- orthorhombic NiTeSe [Pmn21]: DFT-r2SCAN magnetic moment per atom 0.00 μB/atom
- cubic Np3PuO8 [Pm-3m]: DFT-r2SCAN magnetic moment per atom 0.58 μB/atom